Within PET-MAD-S 1.6 (machine-learned potential), Mg2PtAg (P4/mmm) (remark: without LO-TO splitting) is found to have a top zone-centre optical mode of 282 cm-1.